Computed values

| Formula | Symmetry | Case | Method | Remark | κ$_{l}$,avg (700 K, phonon BTE, r2SCAN+U) [W/(m K)] | κ$_{lat}$ along the lowest-conductivity axis (T = 700 K, BTE, r²SCAN+U) [W/(m K)] | Ratio of κ$_{ph}$ along the most conductive direction to that along the least conductive (700 K, Boltzmann equation, r²SCAN+U) | Orientationally averaged lattice thermal conductivity κ$_{lat}$ including grain-boundary scattering (d = 20 nm, T = 700 K, r²SCAN+U, BTE) [W/(m K)] |
|---|---|---|---|---|---|---|---|---|
| MnO2 | I4/m | temperature: 700, grain: 20 | Boltzmann equation in r2SCAN+U | without scattering by spins | 20.44 | 12.16 | 3.04 | 7.92 |